Formula; Symmetry; Case; Theory; Remark; Result
Nb4InGaC2; P-6m2; -; AM05; -; density of states within about 0.2 eV of the Fermi level 0.443 states/eV per atom
CdBiAsO5; P-1; +1.5% biaxial strain in the (001) plane; r²SCAN; -; calculated smallest direct gap 3.751 eV
Ca2Ta2O7; Fd-3m; +1% uniaxial strain along [110], other dimensions held; MVS; -; hole mass (harmonic mean over directions) 1.727 m_e
Ga2Ni4YLa; P-6m2; (0001) biaxial strain, ε = +3.6%; r²SCAN; -; strain normal to the (0001) plane -3.529 %
VNbS4; C2/m; -; r²SCAN+D3(BJ); -; volume 18.5 Å³/atom
Ti2Hg3Rb2S8; P-1; same cell size and shape as Rb2Hg3Sn2S8; DSH; -; calculated smallest direct gap 3.838 eV
TiV2Ga3; Cmmm; -; r²SCAN; -; bulk modulus 149 GPa
MgCd2Zn2O5; I-4m2; +1.6% biaxial strain in the (001) plane; r²SCAN; -; "median energy of the optical transitions 6.328 eV; energy relative to the unstrained cell 1.420 meV/atom; mean in-plane stress, positive in tension 1.067 GPa"
CoV11; Immm; +1.2% [001] uniaxial strain; MEAM (force field); -; "energy relative to the unstrained cell 0.823 meV/atom; uniaxial stress, positive in tension 1.621 GPa"
TaMoVO6; P42nm; -; SevenNet-l3i5 (machine-learned potential); "not the ground state; doubtful: it relaxed to a cell whose proportions differ from the given one's by over 8%; without LO-TO splitting"; highest zone-center phonon frequency 774 cm-1
GePb5C2; Pm; -; r²SCAN; doubtful: the k-mesh, or the interpolation on it, may be too coarse; density of states within about 0.2 eV of the Fermi level 0.379 states/eV per atom
CdBa2F6; I4/mmm; -; r²SCAN; -; "density 5.570 g/cm³; mean distance to the nearest neighbour 2.364 Å; lattice constant a 4.424 Å; lattice constant c 15.27 Å; mean distance from the Cd site to its 6 nearest neighbours 2.193 Å"